First-principles data

| formula | symmetry | functional | remark | result |
|---|---|---|---|---|
| Dy1 Ga1 Sb2 | No. 63 | DFT (r2SCAN) | 4f moments left out | magnetization M 0.00 μB per atom |
| F6 Ir1 Li1 Tl2 | No. 164 | DFT (r2SCAN) | - | formation enthalpy -2.05 eV atom⁻¹ |
| SrGe2Cl4 | P-3m1 | HSEsol | - | magnetization M 0.00 μB per atom |
| Li4NCl | R-3m | hybrid DFT (HSE06) | - | calculated minimum vertical gap between the valence and conduction bands 3.09 eV; volumetric mass density 1.72 g/cm^3; energy relative to competing phases -11 meV/atom |